Simulation summary

## NbTaSr2F14 (Pm, no. 6)
LDA results
harmonic average of the effective mass of holes over crystal directions: 3.912 m₀